Computed values

Q: What does r2SCAN on HSE06 geometries give for a H–Ca defect pair (H_{i}–Ca_{Al}) in alpha-aluminium oxide [R-3c, no. 167] (charge -1, spin 1/2, about C1 symmetry, nucleus: Al with 6 O at 1.84 to 1.98 Å and 1 H at 1.91 Å, 1.91 Å from the atom with the most spin) (remark: this charge is never the stable one)?
A: The ²⁷Al quadrupolar coupling constant is -3.39 MHz and the spin density integrated over the atom's Voronoi cell is 0.002 electrons.

Task: estimate the PBEsol on HSE06 geometries result for Mg on Al's site next to Zn on Al's site in wurtzite AlN [P63mc] (charge +1, spin 3/2, about C1 symmetry, nucleus: Al with 4 N at 1.87 to 1.91 Å, 1.91 Å from the atom with the most spin) (remark: the ground state is unsure).
Answer: ²⁷Al quadrupolar coupling constant 4.18 MHz and spin density integrated over the atom's Voronoi cell 0.002 electrons